Calculated properties

Calculations on Fe substituting for Ge in A15 Nb3Ge (Pm-3n) (1 in 8) with HSE06 yield a density of states N(E) averaged over approximately EF ± 0.4 eV of 0.771 states/eV per atom.